DFT results

At the DFT (r2SCAN) level, Y6Ge3AsS2 in C2/m shows an elastic constant (C46) of -21.1 GPa.
At the DFT (r2SCAN) level, Sr₂Ir₂Zn₃Ga in Cm, monoclinic shows an elastic constant (C11) of 86.8 GPa, an elastic constant (C12) of 29.7 GPa, an elastic constant (C13) of 32.2 GPa, an elastic constant (C22) of 118 GPa, an elastic constant (C23) of 59.6 GPa and an elastic constant (C33) of 76.6 GPa.
At the r²SCAN+U level, spiroffite-type Co₂Te₃O₈ shows an elastic constant (C44) of 22.7 GPa, an elastic constant (C55) of 42.9 GPa, an elastic constant (C66) of 19.6 GPa, an elastic constant (C15) of 1.1 GPa, an elastic constant (C25) of 6.9 GPa and an elastic constant (C35) of -4.1 GPa.
At the r²SCAN+U level, BaLaCuCoO₅ in P4mm, tetragonal shows an elastic constant (C11) of 231 GPa, an elastic constant (C12) of 145 GPa, an elastic constant (C13) of 73.0 GPa, an elastic constant (C33) of 162 GPa, an elastic constant (C44) of 53.0 GPa and an elastic constant (C66) of 109 GPa.
According to DFT (r2SCAN), ordered Ba₀.₅Sr₀.₅AuIn in P3̄m1, trigonal has an elastic constant (C11) of 81.6 GPa, an elastic constant (C12) of 53.4 GPa, an elastic constant (C13) of 34.9 GPa, an elastic constant (C33) of 34.1 GPa, an elastic constant (C44) of 14.9 GPa and an elastic constant (C14) of 1.4 GPa.
According to DFT (r2SCAN), Y7Sc in Fm-3m has an elastic constant (C11) of 56.0 GPa, an elastic constant (C12) of 29.2 GPa and an elastic constant (C44) of 36.1 GPa.
At the DFT (r2SCAN) level, K₃ZnH₅ in I4/mcm, tetragonal shows an elastic constant (C11) of 29.9 GPa, an elastic constant (C12) of 9.4 GPa, an elastic constant (C13) of 12.0 GPa, an elastic constant (C33) of 38.5 GPa, an elastic constant (C44) of 15.0 GPa and an elastic constant (C66) of 13.7 GPa.
At the DFT (r2SCAN) level, VO₂F in Cc, monoclinic shows an elastic constant (C46) of -29.2 GPa.
At the r²SCAN+rVV10 level, Ba₂ScBi₂ in Ibam, orthorhombic shows an elastic constant (C11) of 41.3 GPa, an elastic constant (C12) of 25.0 GPa, an elastic constant (C13) of 23.0 GPa, an elastic constant (C22) of 53.6 GPa, an elastic constant (C23) of 15.8 GPa and an elastic constant (C33) of 68.8 GPa.
According to DFT (r2SCAN), CrSi₄P₄ in P1, triclinic has an elastic constant (C45) of 11.2 GPa, an elastic constant (C46) of -12.9 GPa and an elastic constant (C56) of -3.8 GPa.
According to r²SCAN+rVV10, Zr₂AsSe₆ in C2/m, monoclinic has an elastic constant (C46) of 15.5 GPa.
At the DFT (r2SCAN) level, Nb₃MoMn₈ in P1, triclinic shows an elastic constant (C44) of 97.1 GPa, an elastic constant (C55) of 86.9 GPa, an elastic constant (C66) of 100 GPa, an elastic constant (C14) of 3.2 GPa, an elastic constant (C15) of -2.0 GPa and an elastic constant (C16) of -0.8 GPa.
According to DFT (r2SCAN), Ca₂Cu₂Sn in C2/c, monoclinic has an elastic constant (C46) of 1.8 GPa.
According to DFT (r2SCAN), AuCrSnS₃ in Cmcm, orthorhombic has an elastic constant (C44) of 23.0 GPa, an elastic constant (C55) of 31.5 GPa and an elastic constant (C66) of 37.6 GPa.
At the r²SCAN+rVV10 level, C₁₆H₁₀FNOS in P1̄, triclinic shows an elastic constant (C44) of 6.5 GPa, an elastic constant (C55) of 4.3 GPa, an elastic constant (C66) of 4.8 GPa, an elastic constant (C14) of 0.9 GPa, an elastic constant (C15) of 3.0 GPa and an elastic constant (C16) of -2.8 GPa.
At the DFT (r2SCAN) level, Sr₂Co₂P₂N in C2/m, monoclinic shows an elastic constant (C44) of 47.5 GPa, an elastic constant (C55) of 48.9 GPa, an elastic constant (C66) of 52.2 GPa, an elastic constant (C15) of -7.7 GPa, an elastic constant (C25) of 15.4 GPa and an elastic constant (C35) of -13.5 GPa.
According to DFT (r2SCAN), AuScO₂ in P6₃/mmc, hexagonal has an elastic constant (C11) of 216 GPa, an elastic constant (C12) of 75.6 GPa, an elastic constant (C13) of 113 GPa, an elastic constant (C33) of 383 GPa and an elastic constant (C44) of 17.7 GPa.
At the DFT (r2SCAN) level, Ca₃Ir in Pnma, orthorhombic shows an elastic constant (C44) of 19.1 GPa, an elastic constant (C55) of 27.0 GPa and an elastic constant (C66) of 28.0 GPa.
At the r²SCAN+U level, CaCrP₄O₁₂ in C2/c, monoclinic shows an elastic constant (C46) of -11.7 GPa.
According to DFT (r2SCAN), BaSr₄Pt in C2/c, monoclinic has an elastic constant (C11) of 19.3 GPa, an elastic constant (C12) of 3.6 GPa, an elastic constant (C13) of 12.0 GPa, an elastic constant (C22) of 24.7 GPa, an elastic constant (C23) of 10.5 GPa and an elastic constant (C33) of 24.7 GPa.
According to DFT (r2SCAN), Ca₂Co₂Rh₃B₄ in Fmmm, orthorhombic has an elastic constant (C11) of 331 GPa, an elastic constant (C12) of 86.8 GPa, an elastic constant (C13) of 94.4 GPa, an elastic constant (C22) of 272 GPa, an elastic constant (C23) of 114 GPa and an elastic constant (C33) of 358 GPa.
At the r²SCAN+rVV10 level, K₂SbCl₅ in P2₁/c, monoclinic shows an elastic constant (C11) of 36.6 GPa, an elastic constant (C12) of 9.9 GPa, an elastic constant (C13) of 14.0 GPa, an elastic constant (C22) of 26.7 GPa, an elastic constant (C23) of 11.9 GPa and an elastic constant (C33) of 34.6 GPa.
According to r²SCAN+rVV10, C4H4CoN2O6V2 in C2/c has an elastic constant (C11) of 115 GPa, an elastic constant (C12) of 39.4 GPa, an elastic constant (C13) of 61.4 GPa, an elastic constant (C22) of 71.4 GPa, an elastic constant (C23) of 16.3 GPa and an elastic constant (C33) of 105 GPa.
At the DFT (r2SCAN) level, Tb₂Au₂In in P4/mbm, tetragonal shows an elastic constant (C11) of 126 GPa, an elastic constant (C12) of 75.4 GPa, an elastic constant (C13) of 74.2 GPa, an elastic constant (C33) of 114 GPa, an elastic constant (C44) of 44.2 GPa and an elastic constant (C66) of 38.9 GPa.
At the DFT (r2SCAN) level, Mg₄In₂Ga₃ in C2/m, monoclinic shows an elastic constant (C46) of 1.0 GPa.
At the DFT (r2SCAN) level, Fe₁₀Si in C2/m, monoclinic shows an elastic constant (C11) of 337 GPa, an elastic constant (C12) of 110 GPa, an elastic constant (C13) of 93.8 GPa, an elastic constant (C22) of 327 GPa, an elastic constant (C23) of 110 GPa and an elastic constant (C33) of 356 GPa.
According to DFT (r2SCAN), BaPd₂Ga₃ in Cmcm, orthorhombic has an elastic constant (C11) of 119 GPa, an elastic constant (C12) of 68.6 GPa, an elastic constant (C13) of 46.2 GPa, an elastic constant (C22) of 129 GPa, an elastic constant (C23) of 71.9 GPa and an elastic constant (C33) of 149 GPa.
At the r²SCAN+rVV10 level, Cs₂TeO₃ in P321, trigonal shows an elastic constant (C11) of 40.0 GPa, an elastic constant (C12) of 21.9 GPa, an elastic constant (C13) of 14.0 GPa, an elastic constant (C33) of 37.4 GPa, an elastic constant (C44) of 6.4 GPa and an elastic constant (C14) of -2.3 GPa.
According to r²SCAN+rVV10, C7H7CoNO6 in C2/c has an elastic constant (C11) of 141 GPa, an elastic constant (C12) of 48.3 GPa, an elastic constant (C13) of 16.8 GPa, an elastic constant (C22) of 115 GPa, an elastic constant (C23) of 18.7 GPa and an elastic constant (C33) of 25.5 GPa.
At the DFT (r2SCAN) level, V₃Rh₂Ir in Cmmm, orthorhombic shows an elastic constant (C44) of 130 GPa, an elastic constant (C55) of 132 GPa and an elastic constant (C66) of 182 GPa.
According to DFT (r2SCAN), RhAsP in P2₁, monoclinic has an elastic constant (C44) of 93.6 GPa, an elastic constant (C55) of 84.8 GPa, an elastic constant (C66) of 112 GPa, an elastic constant (C15) of 16.8 GPa, an elastic constant (C25) of -16.2 GPa and an elastic constant (C35) of -38.4 GPa.
According to r²SCAN+rVV10, Sc₂Te₃ in C2/c, monoclinic has an elastic constant (C11) of 71.5 GPa, an elastic constant (C12) of 21.2 GPa, an elastic constant (C13) of 25.7 GPa, an elastic constant (C22) of 88.1 GPa, an elastic constant (C23) of 31.5 GPa and an elastic constant (C33) of 84.8 GPa.